Simulation summary

## (11-20)-oriented ordered Sn0.5Si0.5F3 surface (R-3m)
r2SCAN+rVV10 results
γ_surf: 0.35 J/m²

## (10-13)-oriented TaC surface (P6_3/mmc)
r2SCAN results
γ_surf: 2.52 J/m²
experiment: TaC (phase not stated): mean surface energy = 1.29 J/m² (1373 K)